Crystal	Space group	System	Method	Result
SrAlB3O7	Cmme	electrons	r2SCAN+SOC	highest power factor over relaxation time (300 K) 3.9 ×10¹⁰ W/(m K² s); highest power factor over relaxation time (600 K) 12 ×10¹⁰ W/(m K² s); highest power factor over relaxation time (900 K) 22 ×10¹⁰ W/(m K² s)
ilmenite-type ZnSnO3	R-3	holes	r2SCAN+SOC	Seebeck coefficient at 300 K (doping 1e+18 per cm³) 795 μV/K; Seebeck coefficient at 300 K (doping 1e+19 per cm³) 596 μV/K; Seebeck coefficient at 300 K (doping 1e+20 per cm³) 398 μV/K; Seebeck coefficient at 300 K (doping 1e+21 per cm³) 206 μV/K
PbFCl-type barium fluoroiodide	-	-	r2SCAN+rVV10	rms displacement along one axis at 298 K (Ba) 0.108 Å; rms displacement along one axis at 298 K (I) 0.121 Å; rms displacement along one axis at 298 K (F) 0.121 Å
CuPt-type InGaAs2	-	-	HSE06+SOC	undoped carriers of each sign (300 K) 5.8e+14 per cm³; undoped carriers of each sign (600 K) 9.5e+16 per cm³; undoped carriers of each sign (900 K) 7.4e+17 per cm³